Within r2SCAN+rVV10, In4GeSe4 (Pa-3) is found to have an electron effective mass of 0.13 m_e.
Within DFT (r2SCAN), Cs2AgPbF6 (Fm-3m) is found to have a mean Bader basin volume (Cs) of 34.0 Å³, a mean Bader basin volume (Ag) of 16.5 Å³, a mean Bader basin volume (Pb) of 18.0 Å³ and a mean Bader basin volume (F) of 15.5 Å³.
Within r2SCAN+rVV10, C19H18O (C2) is found to have a distance to the next valence band of 0.09 eV.
Within DFT (r2SCAN), Ni3SiB (C2/m) is found to have a unscreened plasma energy of free electrons of 3.29 eV, a least unscreened plasma energy over polarisations of 2.52 eV, a lowest plasmon of 21.74 eV, a sunlight absorbed by an opaque piece of 45 %, a daylight through a 10 nm film of 25 % and a width of hyperbolic range of 0.00 eV.